{"compound": "Ag₃Cu₄", "space_group": "Cm", "method": "PET-OMAD-S (machine-learned potential)", "lowest optical-branch frequency at the BZ center (negative for an imaginary mode) [cm^-1]": 81.63}
{"compound": "KHg2AlS4", "space_group": "I222", "method": "PET-OMAD-S (machine-learned potential)", "lowest optical-branch frequency at the BZ center (negative for an imaginary mode) [cm^-1]": 37.27}
{"compound": "Ba₄Sr₄Ca₅", "space_group": "I4/m", "method": "PET-OMAD-S (machine-learned potential)", "lowest optical-branch frequency at the BZ center (negative for an imaginary mode) [cm^-1]": 34.17}
{"compound": "Ti2CAs", "space_group": "R-3m", "method": "PBEsol", "lowest optical-branch frequency at the BZ center (negative for an imaginary mode) [cm^-1]": 172.6}
{"compound": "Cu₂GeS₂Se", "space_group": "Imm2", "method": "PBEsol", "lowest optical-branch frequency at the BZ center (negative for an imaginary mode) [cm^-1]": 67.54}
{"compound": "TaRuCoGa", "space_group": "F4̄3m", "method": "PBEsol", "lowest optical-branch frequency at the BZ center (negative for an imaginary mode) [cm^-1]": 171.8}
{"compound": "Zr₂PtSi₂Ge", "space_group": "Pmn2₁", "method": "PET-OMat-S (machine-learned potential)", "lowest optical-branch frequency at the BZ center (negative for an imaginary mode) [cm^-1]": 83.29}
{"compound": "LuTlPo2", "space_group": "R-3m", "method": "PBEsol", "lowest optical-branch frequency at the BZ center (negative for an imaginary mode) [cm^-1]": 42.79}
{"compound": "Pd6ZnIn5", "space_group": "C2/m", "method": "MACE-MPA-0 (machine-learned potential)", "lowest optical-branch frequency at the BZ center (negative for an imaginary mode) [cm^-1]": 48.76}
{"compound": "Co₂Ag₃Cu", "space_group": "P3m1", "method": "r2SCAN", "lowest optical-branch frequency at the BZ center (negative for an imaginary mode) [cm^-1]": 36.63}
{"compound": "Pd₃Al", "space_group": "I4/mcm", "method": "EAM (force field)", "remark": "doubtful", "lowest optical-branch frequency at the BZ center (negative for an imaginary mode) [cm^-1]": 116.8}
{"compound": "TiNbNi₂Zn₂", "space_group": "P3̄m1", "method": "PBEsol", "lowest optical-branch frequency at the BZ center (negative for an imaginary mode) [cm^-1]": 105.2}
{"compound": "TaFeGe", "space_group": "P63mc", "method": "PET-OMat-S (machine-learned potential)", "lowest optical-branch frequency at the BZ center (negative for an imaginary mode) [cm^-1]": 102.8}
{"compound": "Y₂MnAsO₈", "space_group": "I4̄m2", "method": "PBEsol", "lowest optical-branch frequency at the BZ center (negative for an imaginary mode) [cm^-1]": 81.31}
{"compound": "WNi₃Zn₂", "space_group": "P4/mmm", "method": "MACE-MPA-0 (machine-learned potential)", "lowest optical-branch frequency at the BZ center (negative for an imaginary mode) [cm^-1]": 79.86}
{"compound": "La3Fe2N3P2", "space_group": "I4/mmm", "method": "PET-OMat-S (machine-learned potential)", "lowest optical-branch frequency at the BZ center (negative for an imaginary mode) [cm^-1]": 78.25}
{"compound": "BaPd₂Al", "space_group": "Pmmn", "method": "PET-MAD-S 1.6 (machine-learned potential)", "lowest optical-branch frequency at the BZ center (negative for an imaginary mode) [cm^-1]": 59.71}
{"compound": "MgPbSSe", "space_group": "P6̄m2", "method": "PBEsol", "lowest optical-branch frequency at the BZ center (negative for an imaginary mode) [cm^-1]": 37.84}
{"compound": "CoNi₅Cu₄", "space_group": "P4/mmm", "method": "MACE-MPA-0 (machine-learned potential)", "lowest optical-branch frequency at the BZ center (negative for an imaginary mode) [cm^-1]": 61.49}
{"compound": "MgSc₃In₂", "space_group": "P3̄m1", "method": "PBEsol", "lowest optical-branch frequency at the BZ center (negative for an imaginary mode) [cm^-1]": 59.04}
{"compound": "ScTiN", "space_group": "Pnma", "method": "PBEsol", "lowest optical-branch frequency at the BZ center (negative for an imaginary mode) [cm^-1]": 18.49}
{"compound": "MgCd2S2Te", "space_group": "P3m1", "method": "PBEsol", "lowest optical-branch frequency at the BZ center (negative for an imaginary mode) [cm^-1]": 30.64}
{"compound": "Ga₄AlPSb₄", "space_group": "Imm2", "method": "PET-OMAD-S (machine-learned potential)", "lowest optical-branch frequency at the BZ center (negative for an imaginary mode) [cm^-1]": 44.29}
{"compound": "Ti₃TaSn₂", "space_group": "P3̄m1", "method": "PBEsol", "lowest optical-branch frequency at the BZ center (negative for an imaginary mode) [cm^-1]": 96.75}